First-principles data

## orthorhombic CdMgS2 (space group Pmn2_1, #31)
r2SCAN+D3(BJ) results
formation energy: -1.28 eV/atom